Q: What does PBE+D3 give for SrBiSbO6 (space group P312) (external pressure of 15 GPa)?
A: The computed Eg (direct) is 1.745 eV.

Q: What does PBE give for V8CrAu2Al (space group Pmmm)?
A: The computed k-mesh bandgap (can be wider than the actual bandgap, values under 0.1 eV given as 0) is 0.00 eV.